[r2SCAN+rVV10] Si32P4O74 model of phosphosilicate glass with one phosphorus atom per eight silicon atoms, one CO molecule, at one cell's bottleneck, in a ring of 8 Si and 8 O atoms, centred 1.76 Å from the nearest atom of the undisturbed glass, closest contact C to O 2.41 Å (remark: not checked against measurements; the glass is a bond-switching model): barrier to permeation (highest point of the easiest path through the glass, relative to the free gas) = 1.04 eV, barrier to diffusion (highest point of the easiest path through the glass, relative to the lowest site) = 1.34 eV, zero-point correction to the barrier to permeation = 0.05 eV
[rev-vdW-DF2] reaction W(C6H6)* → W(cyclo[CCHCHCHCHCH])* + H* on Si-terminated tetragonal WSi2(112) (remark: this method missed its lab check): activation barrier from the adsorbed reactant = 1.79 eV